Computed values

| crystal | case | method | remark | result |
|---|---|---|---|---|
| the reaction Ti(N(CH3)2)4(g) + SiH3N(CH3)2(g) → TiSi(s) + HN(CH3)2(g) + 4 CH3NCH2(g) + 3 H2(g) | - | rev-vdW-DF2 | this method missed its lab check, putting depositions too far uphill | electronic reaction energy 5.13 eV; reaction free energy with each gas at 1 bar (200 °C) 0.63 eV; reaction free energy with each gas at 1 bar (300 °C) -0.18 eV; reaction free energy with each gas at 1 bar (400 °C) -0.99 eV |
| •Ga≡N3 defect near the interface of SiO2 on polar-face GaN | 0.7 Å into the GaN from interface 1, the Ga face, (0001), of GaN against SiO2, total charge +1, reaction: Ga-H + H on an anion → bare Ga + H2 | HISS | one path at one site in one model; an end point may not be fully relaxed; r2SCAN's zero-point terms may not suit the hybrids; not checked against measurements | energy of the transition state relative to the neutral dangling bond alone, H2 in the gas and a hole at the valence edge of GaN -3.55 eV |